Crystal  Symmetry  Case  Method  Remark  Result
zincblende Si0.5Ge0.5  -  vanadium-for-Si substitution, 1/27 substitution  r2SCAN  doubtful: the moment doesn't fit the electron count, so bands are partly filled on this k-mesh  net spin magnetic moment per cell 1.75 Bohr magnetons; max. atomic spin moment m_s 1.812 Bohr magnetons
GdWO4Cl  C2/m  Se substituting for Cl, 1 in 4  PBEsol  -  net spin magnetic moment per cell 29 Bohr magnetons; max. atomic spin moment m_s 6.875 Bohr magnetons
Rb2ScInCl6  #148  neutral V_{Cl} center, supercell size: 30 atoms  LDA  -  net spin magnetic moment per cell 1 Bohr magnetons; max. atomic spin moment m_s 0.509 Bohr magnetons
BaV3O8  R-3  N substituting for O (3-fold site), 1 in 24  HSE06  -  net spin magnetic moment per cell 2 Bohr magnetons; max. atomic spin moment m_s 0.823 Bohr magnetons
YMnCo4  #216  Re_{Mn} center, 1/4 substitution  MS0  doubtful  net spin magnetic moment per cell 34.11 Bohr magnetons
plutonium(III) oxysulfide (Pu2O2S)  #164  neutral H_{i} center, supercell size: 30 atoms  TM  -  net spin magnetic moment per cell 59 Bohr magnetons; max. atomic spin moment m_s 4.886 Bohr magnetons
germanium(IV) sulfide (GeS2)  #137  In_{Ge} center, 1/18 substitution  TASK  doubtful  net spin magnetic moment per cell 1 Bohr magnetons
Sc2CrSbO8  Cmmm  Hf substituting for Sc, 1 in 8  PBEsol  -  net spin magnetic moment per cell 5 Bohr magnetons; max. atomic spin moment m_s 1.216 Bohr magnetons
KAgCl3  #15  neutral V_{Ag} center, supercell size: 30 atoms  PBE0-1/3  doubtful  net spin magnetic moment per cell 1 Bohr magnetons; max. atomic spin moment m_s 0.321 Bohr magnetons
MgAl2O4  I41/amd  Cr substituting for Mg, 1 in 4  LAK  -  net spin magnetic moment per cell 4 Bohr magnetons; max. atomic spin moment m_s 3.656 Bohr magnetons
ordered Zr0.6Ti0.4S2  #2  Br_{S} center (site 2 of 5), 1/20 substitution  r2SCAN+D3(BJ)  doubtful: the moment doesn't fit the electron count, so bands are partly filled on this k-mesh  net spin magnetic moment per cell 0.651 Bohr magnetons; max. atomic spin moment m_s 0.166 Bohr magnetons
Na6P2SbSe7  #160  distant pair  r2SCAN  -  net spin magnetic moment per cell 2 Bohr magnetons; max. atomic spin moment m_s 0.390 Bohr magnetons; pair interaction energy (negative = attractive) -0.092 eV
alpha-tungsten(VI) oxide  #130  Ce_{W} center, Ce doping level: 25%  LDA+U  doubtful  net spin magnetic moment per cell 0.000 Bohr magnetons
InAlS3  #194  neutral V_{In} center, supercell size: 30 atoms  r2SCAN  -  net spin magnetic moment per cell 2.964 Bohr magnetons; max. atomic spin moment m_s 0.340 Bohr magnetons
Cs2K2ZnSb2  #166  Ge_{Sb} center, 1/8 substitution  r2SCAN+rVV10  -  net spin magnetic moment per cell 1 Bohr magnetons; max. atomic spin moment m_s 0.219 Bohr magnetons
AlB6N7  #5  neutral V_{Al} center, supercell size: 56 atoms  mBEEF  -  net spin magnetic moment per cell 3 Bohr magnetons; max. atomic spin moment m_s 0.486 Bohr magnetons
Na2GaI3  #12  Te_{I} center (site 1 of 2), 1/15 substitution  PBEsol  -  net spin magnetic moment per cell 1 Bohr magnetons; max. atomic spin moment m_s 0.169 Bohr magnetons
Al4CN2O  #121  neutral C_{N} center, supercell size: 40 atoms  PBEsol+SOC  -  net spin magnetic moment per cell 0.998 Bohr magnetons; max. atomic spin moment m_s 0.206 Bohr magnetons; maximum magnitude of the site-projected orbital moment 0.000 Bohr magnetons
Co5CuAl6  #65  Mn_{Co} center (site 3 of 3), Mn doping level: 5%  r2SCAN  doubtful  net spin magnetic moment per cell 12.88 Bohr magnetons
CuPbF6  #2  neutral Pb_{Cu} center, supercell size: 32 atoms  LDA+U  -  net spin magnetic moment per cell 3 Bohr magnetons; max. atomic spin moment m_s 0.782 Bohr magnetons
Ba4HfO6  R-3c  Sb substituting for Hf, 1 in 4  PBEsol  -  net spin magnetic moment per cell 1 Bohr magnetons; max. atomic spin moment m_s 0.178 Bohr magnetons
wurtz-kesterite Li2CoSnS4  -  Sb_{Co} center, 1/4 substitution  vdW-DF2  -  net spin magnetic moment per cell 8 Bohr magnetons; max. atomic spin moment m_s 2.218 Bohr magnetons
NbSeBr3  #13  neutral Nb_{i} center, supercell size: 40 atoms  r2SCAN+D3(BJ)-ATM  -  net spin magnetic moment per cell 1 Bohr magnetons; max. atomic spin moment m_s 0.976 Bohr magnetons
Y6UO12  R-3  neutral Li interstitial, 38-atom cell  PBEsol  -  net spin magnetic moment per cell 1 Bohr magnetons; max. atomic spin moment m_s 0.422 Bohr magnetons
CaNi4O8  R-3m  P substituting for O (site 2 of 2), 12.5% P  LDA+U  -  net spin magnetic moment per cell 1 Bohr magnetons
Lu2MnSe4  #141  Hf_{Lu} center, 1/8 substitution  vdW-DF  doubtful: the moment doesn't fit the electron count, so bands are partly filled on this k-mesh  net spin magnetic moment per cell 19.12 Bohr magnetons; max. atomic spin moment m_s 4.303 Bohr magnetons
beta1-K2ThF6  -  O_{F} center (10-fold site), O doping level: 16.7%  r2SCAN  -  net spin magnetic moment per cell 1 Bohr magnetons; max. atomic spin moment m_s 0.903 Bohr magnetons
molybdenum tetrabromide (MoBr4)  #12  neutral V_{Mo} center, supercell size: 30 atoms  LDA  doubtful: the cell, or its vacuum, may be too small for this result  net spin magnetic moment per cell 1.935 Bohr magnetons; max. atomic spin moment m_s 0.731 Bohr magnetons
LuWO4Cl  #2  neutral V_{W} center, supercell size: 28 atoms  PBEsol  doubtful  net spin magnetic moment per cell 0.000 Bohr magnetons; max. atomic spin moment m_s 0.664 Bohr magnetons
LiLa2FeO6  #148  Bi_{Li} center, 1/4 substitution  PBEsol  not the ground state  net spin magnetic moment per cell 14 Bohr magnetons; max. atomic spin moment m_s 2.942 Bohr magnetons
PdBi2MnO6  #146  Cr_{Mn} center, 1/4 substitution  r2SCAN+rVV10  not the ground state; doubtful: the moment doesn't fit the electron count, so bands are partly filled on this k-mesh  net spin magnetic moment per cell 12.33 Bohr magnetons; max. atomic spin moment m_s 2.943 Bohr magnetons
Ca3BSbO3  #194  P_{O} center, 1/18 substitution  r2SCAN  -  net spin magnetic moment per cell 1 Bohr magnetons; max. atomic spin moment m_s 0.152 Bohr magnetons